Simulation summary

| Compound | System | Theory | Clamped-ion elastic constant C33 [GPa] |
|---|---|---|---|
| Hf₀.₅Zr₀.₅O₂:Ho (Pca2₁, 12.5% cation-site substitution, 3.12% of O sites vacant for charge balance) | zero stress, single Hf₁₄Zr₁₄Ho₄O₆₂ SQS, single domain, axis 1 ∥ long axis, axis 3 ∥ P (fluorite reference) | r²SCAN+rVV10 | 424 |